HSE06 run on tetragonal AlAs₄GeInMg in I4̄ finished: calculated band gap = 1.2 eV